AsGeInS in P6₃mc; r²SCAN+rVV10; V/N 25.1 A^3/atom
Ag₃AuGa₂In₂Te₈ in P-4; r²SCAN+rVV10; κ_lat along the a axis at room temperature from the phonon Boltzmann equation in r2SCAN 0.59 W/(m K); κ_lat,b (300 K, BTE, r2SCAN) 0.59 W/(m K); c-axis lattice thermal conductivity at room temperature from the Boltzmann transport equation with r2SCAN 0.50 W/(m K); mean free path above which phonons carry half of the heat at room temperature (Boltzmann transport, r²SCAN) 9.0 nm; isotropic average of the lattice thermal conductivity tensor at room temperature without isotopic disorder (phonon Boltzmann equation, r2SCAN meta-GGA) 0.57 W/(m K); r2SCAN BTE 4ph share of heat-carrying phonon scattering at room temperature 27.0 %